| Formula | Symmetry | Theory | Volume-specific absorption cross-section σ<sub>abs</sub>/V of a small sphere in H₂O (400–700 nm) [μm²/μm³] | Volume-specific absorption cross-section σ<sub>abs</sub>/V of a small sphere in H₂O (700–1350 nm) [μm²/μm³] |
|---|---|---|---|---|
| tetragonal Ni<sub>5</sub>SnZn<sub>2</sub> | I4/mmm | r2SCAN | 24 | 4.4 |
| Heusler DyPd2Sn | - | r2SCAN | 24 | 5.9 |
| tetragonal As<sub>2</sub>Mg<sub>2</sub>Pd<sub>5</sub> | P4/mmm | r2SCAN | 21 | 4.0 |
| tetragonal Nb<sub>8</sub>PdSb<sub>4</sub>Si<sub>2</sub> | I-42m | r2SCAN | 13 | 4.4 |
| tetragonal Hf<sub>4</sub>Ir<sub>3</sub>Zn | I4/mmm | r2SCAN | 16 | 5.2 |
| tetragonal AcIn<sub>2</sub>Mg<sub>2</sub> | I4/mmm | r2SCAN | 15 | 5.1 |
| cubic SrZn<sub>13</sub> | Fm-3c | r2SCAN | 7.7 | 2.4 |
| monoclinic S<sub>6</sub>Y<sub>5</sub> | C2/m | r2SCAN | 22 | 25 |